First-principles data

compound; case; functional; remark; initial-state part of the Zn 2p shift (relative to the same atom without the defect) [eV]; final-state (screening) part of the Zn 2p shift (relative to the same atom without the defect) [eV]
a-Al2O3/a-InGaZn4O7 stack; "Zn atom (bonded to 4 O at 1.98 to 2.22 Å; 2.5 Å from the defect's centre; 1.2 Å into the amorphous Al2O3 from the interface) at N on O's site with added H (charge +5; spin moment 1 μB; 1.1 Å into the amorphous InGaZn4O7 from the interface) in a stack"; PBEsol ΔSCF on HSE06 geometries; "atoms' shifts narrowly missed their lab check; one small model of the interface; includes a wider rearrangement of the stack; atoms move off their sites"; 1.80; 0.09